Formula & Space group & Case & Method & Median speed of heat-carrying phonons along the highest-κ direction [km/s] & Median relaxation time τ of the heat carriers in the direction of maximum thermal conductivity [ps] \\
\hline
orthorhombic Na1 P2 S6 Sc1 & #43 & at 600 K & r²SCAN & 1.9 & 3.4 \\